First-principles data

| formula | space group | functional | net magnetization [μ_B/atom] |
|---|---|---|---|
| Li2VSiO5 | P4/nmm | r²SCAN+U | 0.00 |
| Ba2CoReO6 | Fm-3m, #225 | r²SCAN+U | 0.20 |
| Cs2VS3 | Cmcm, #63 | r²SCAN+rVV10 | 0.17 |
| CaMo2O4 | Fd-3m | r²SCAN+U | 0.00 |
| Fe2GeO5 | P-1, #2 | r²SCAN+U | 0.00 |
| EuIBr | Pnma | r²SCAN+rVV10 | 2.33 |
| Ca2MnRhO6 | P2_1/m, #11 | r²SCAN+U | 0.20 |
| MgVP4O12 | C2/c, #15 | r²SCAN+U | 0.17 |
| Li4IrO5 | P-1, #2 | DFT-r2SCAN | 0.00 |
| CeSF (cerium fluorosulfide) | P4/nmm, #129 | DFT-r2SCAN | 0.33 |
| MnS6F2 | C2/m | r²SCAN+rVV10 | 0.00 |
| MgRuO4 | Pnc2, #30 | DFT-r2SCAN | 0.00 |